Simulation summary

- cubic gallium monofluoride (GaF) (Fm-3m): r2SCAN density 4.20 g/cc, energy above the lowest-energy combination of other phases 558 meV per atom, cohesive energy 3.21 eV atom⁻¹
- tetragonal Hf₄Au₂Zn intermetallic (I4/mmm): r2SCAN E_f -0.40 eV atom⁻¹
- GdY2Sc3O6(O2)3 (Cm): PBE0 (remark: the magnetic order is undecided) largest site-resolved magnetic moment 6.84 Bohr magnetons, magnetisation μ0M 0.38 T, lowest energy among non-FM spin configurations, referenced to FM 0.0 meV per magnetic atom
- K2Mg2(SO4)3 (P213): r2SCAN net spin moment 0.00 μ_B/atom
- GeNbVTe4 (P21): HSE06 computed VBM–CBM gap 0.52 eV
- Y2CoRuGa2 (Pmc21): r2SCAN G 43 GPa, Young's modulus 113 GPa
- monoclinic MgBeSi₂N₄ (Pc), (1 0 0) surface: r2SCAN+rVV10 surface energy 2.46 J m-2
- CsNiO2F (Ama2): r2SCAN+U E_f -1.45 eV atom⁻¹
- hexagonal strontium silver sulfide Sr₃Ag₂S₄ (P6₃mc): HSE06 computed VBM–CBM gap 2.66 eV
- AcNi2Sb2 (P4/nmm), (100) surface, no spin: r2SCAN surface energy 0.84 J m-2
- WC-type tantalum arsenide: r2SCAN E_f -0.64 eV atom⁻¹
- trigonal HgZn₃Si₂₁P₃ (P-3m1): HSE06 computed VBM–CBM gap 0.56 eV
- Mg16Hf15CrB64 (P6/mmm): r2SCAN (remark: the magnetic order is undecided) net spin moment 0.01 μ_B/atom
- Ba2GeSiBN (Imm2): r2SCAN+rVV10 density 4.51 g/cc, energy above the lowest-energy combination of other phases 32 meV per atom, cohesive energy 4.94 eV atom⁻¹, density of states at the Fermi level 0.18 per eV per atom
- orthorhombic rubidium gallium oxide RbGa₃O₅ (Pbcm): r2SCAN average volume per atom 12.1 A^3/atom
- galena (lead sulfide), neutral Pb vacancy (VPb): r2SCAN+rVV10 total magnetic moment difference (cell with one vacancy minus perfect cell) 0.00 Bohr magnetons
- Ni3CuZn4 (P4/mmm): r2SCAN compression modulus 161 GPa
- trigonal NiTcAsO₇ (P-3): r2SCAN+U+rVV10 compression modulus 69 GPa
- rhombohedral cesium bismuth copper oxide Cs₃Bi₂Cu₃O₆ (R-3m): HSE06 computed minimum vertical gap between the valence and conduction bands 2.44 eV, computed band gap with SOC 2.34 eV
- orthorhombic manganese chromate (MnCrO₄) (Cmcm): r2SCAN+U largest site-resolved magnetic moment 4.06 Bohr magnetons, magnetisation μ0M 0.77 T, lowest energy among non-FM spin configurations, referenced to FM 2 meV per magnetic atom; vs lab value: Mn0.5Cr0.5O2 (alloy, orthorhombically distorted rutile, CaCl2 type, Pnnm): saturation moment per atom = 0.107 μB
- orthorhombic ordered MgW₀.₅Mo₀.₅N₂ (Pbcm), (0 0 1) surface: r2SCAN (remark: may be polar) surface energy 3.75 J m-2
- cubic cesium aluminate (CsAlO₂) (Fd-3m), F dopant on an O site (FO): the study of a defect in HSE06 (on r2SCAN's structures) dopant donor level below the CBM (HSE06) 0.88 eV, defect acceptor charge transition level (CTL) relative to EV from the HSE06 hybrid functional 5.29 eV, HSE06 trap depth of the deepest defect level, relative to the nearest band edge 0.88 eV
- cubic BaPtBi intermetallic (P2₁3): r2SCAN E_f -0.83 eV atom⁻¹
- tetragonal LaAgOTe (P4/nmm): r2SCAN average volume per atom 22.4 A^3/atom
- orthorhombic Ba₂Pt intermetallic (Pnma): r2SCAN+rVV10 average volume per atom 35.1 A^3/atom
- KNdTe2 (R-3m): the study of doping limits (r2SCAN, against HSE06's band edges) p-type dopability limit above the valence band edge -0.05 eV, upper limit of the Fermi level under n-type doping, measured down from the CBM -0.63 eV
- CaAl2Si2-type BaCd₂As₂: an optimally tuned hybrid (PBE-based) tuned fraction of short-range exact exchange 23.6 %, spatial spread of the Wannier orbital on which the hybrid functional is tuned 4.24 Å²
- tetragonal copper gold arsenide CuAu₅As (P4/mmm): PBEsol E_f 0.09 eV atom⁻¹
- monoclinic cesium orthotitanate (Cs₄TiO₄) (P2₁/c), O interstitial (Oᵢ): r2SCAN binding energy of an extra oxygen atom to the host lattice 0.12 eV, excess volume of the cell with one added O atom over the pristine cell 10.7 Å^3, ΔM_tot of the cell on adding one O atom 0.00 Bohr magnetons
- monoclinic calcium iron oxide Ca₄Fe₁₄O₂₅ (C2), (1 0 -1) surface: r2SCAN+U ionisation energy 5.31 eV
- orthorhombic LiAl₂AsS₂ (Cmc2₁): r2SCAN E_f -1.17 eV atom⁻¹
- tetragonal AgBTe₂ (I-42d): r2SCAN computed minimum vertical gap between the valence and conduction bands 1.49 eV